Calculated properties

amorphous phase of InGaZnO4, reaction In-O + H2 → In-H + H-O of one molecule with one In-O bond, at one 2.19 Å bond picked as typical, with the attacked In bonded to 6 O, and the leaving O to 4 In at angles of 108°, 112° and 139° to the bond, with the molecule beside it, before it reacts
functional: r2SCAN+rVV10
remark: a learned potential made the glass
distance from the attacked In to the leaving O: 2.17 Å
distance from the attacked In to the molecule's attacking H: 2.87 Å
distance from the molecule's attacking H to the transferred H: 0.75 Å
distance from the leaving O to the transferred H: 2.55 Å